Computed values

* one HF molecule on free-standing graphene with a four-atom hole (one C and its three neighbours), in its physisorption well: r2SCAN+rVV10 distance between the center of mass and the sheet midplane 2.50 Å, lateral dist. from CoM to defect center 0.46 Å, angle between the line from the molecule's F to its H and the normal that points away from the sheet 134 degrees, charge carried by the molecule according to Bader partitioning -0.04 e, minimum distance between H of the molecule and C of the sheet 2.25 Å, F–H internuclear separation within the guest molecule 0.938 Å